Within r²SCAN+rVV10, Sn_6/h-BN monolayer (most stable three-dimensional or standing geometry) is found to have a shortest Sn-Sn bond length in the cluster of 2.87 Å, a shortest distance to a surface N atom of 3.48 Å, an overall charge state of the cluster from Bader charge analysis of 0.05 e, a Hirshfeld-partitioned net spin moment on the supported cluster of 0.0 Bohr magnetons and an energy to detach the cluster from the support with its shape held frozen (positive if bound) of 0.57 eV. Sn_4 on F-terminated TiN(111), F filling every site of the next N layer (most stable three-dimensional or standing geometry) was studied in r²SCAN+rVV10 (remark: an idealized termination), where its shortest Sn-Sn bond length in the cluster equals 2.82 Å, its shortest distance to a surface F atom equals 3.44 Å, its overall charge state of the cluster from Bader charge analysis equals 0.08 e, its Hirshfeld-partitioned net spin moment on the supported cluster equals 0.0 Bohr magnetons and its energy to detach the cluster from the support with its shape held frozen (positive if bound) equals 0.36 eV.